| Formula | System | Theory | Remark | Result |
|---|---|---|---|---|
| a-InGaZnO4 with OH coverage of 6.9 nm⁻² | Si atom (bonded to 3 H and N, and to O of the surface) of intact adsorbed SiH3(NMe2), θ = 0.86 nm⁻² | r2SCAN ΔSCF on r2SCAN+rVV10 geometries | not checked against measurements; one small patch, and a learned potential made the glass; the surface is metastable, as it has a lower form; partly dissociated, with a bond stretched by over 18% | core-level Si 2p3/2 binding-energy shift (relative to Si bonded to 3 H and N in gaseous SiH3(NMe2)) -0.89 eV; initial-state part of the Si 2p3/2 shift (relative to Si bonded to 3 H and N in gaseous SiH3(NMe2)) 0.37 eV; final-state (screening) part of the Si 2p3/2 shift (relative to Si bonded to 3 H and N in gaseous SiH3(NMe2)) -1.26 eV |
| amorphous SiO2 with 4.1×10¹⁴ OH/cm² | reaction O-H* + LaCp3 → O-La(C5H5)2* + CpH (LaCp3 = tris(cyclopentadienyl)lanthanum), lateral cell area: 1.45 nm² | optB88-vdW//r2SCAN+rVV10 | not checked against measurements; one patch of a glass that a learned potential made; the slab has a lower form | reaction energy before product desorption, relative to the separated reactants -1.92 eV; reaction energy between isolated reactants and isolated products -1.18 eV; gaseous product desorption energy 0.74 eV |